DFT results

Q: What does PBEsol on rescaled r2SCAN geometries give for cleavage along a (111) plane doped with P at Si sites in cubic Si in Fd-3m, No. 227 (1.95 P atoms/nm² (1 per 4 primitive surface cells), charge-neutral supercell, cleaved between atomic layers 2.36 Å apart) (remark: not checked against measurements; may depend on the slab's thickness; less certain, as the guest may lift the face's reconstruction)?
A: The relaxed ΔW_sep per P atom (bulk-to-surface E_seg, negative if embrittling) is -0.72 eV, the relative change in relaxed cleavage energy compared with the pristine crystal is -8.0 % and the ideal work of separation to form two relaxed surfaces is 2.61 J m-2.